First-principles data

monoclinic BiInSb2Te6 (No. 8); DFT-LDA (remark: doubtful); density of states within about 0.2 eV of the Fermi energy 0.085 states/eV per atom
hexagonal WCo(11-20) (No. 187), 5.4 Å thick film; RPBE; density of states within about 0.2 eV of the Fermi energy 1.090 states/eV per atom; spin polarization near the Fermi level -4.62 %; highest spin magnetic moment among all atomic sites 0.841 Bohr magnetons
gamma-titanium aluminide(110) (No. 123), 12.0 Å thick film; GGA-PBEsol; density of states within about 0.2 eV of the Fermi energy 0.953 states/eV per atom
AlB2-type ZrB2 (P6/mmm), (11-20) surface, 9.4 Å film; RPBE (remark: doubtful: the k-mesh, or the interpolation on it, may be too coarse); density of states within about 0.2 eV of the Fermi energy 0.417 states/eV per atom
TaAg (P4/nmm), (001) surface, 12.1 Å film; r²SCAN; density of states within about 0.2 eV of the Fermi energy 1.091 states/eV per atom
rock-salt InN (Fm-3m), (001) surface, 18.6 Å film; DFT-LDA; density of states within about 0.2 eV of the Fermi energy 0.180 states/eV per atom
cubic W4GaS8(001) (No. 216), 4.9 Å thick film; GGA-PBEsol; density of states within about 0.2 eV of the Fermi energy 0.388 states/eV per atom
orthorhombic Pt2Pd3 (No. 71); GGA-PBE; density of states within about 0.2 eV of the Fermi energy 1.992 states/eV per atom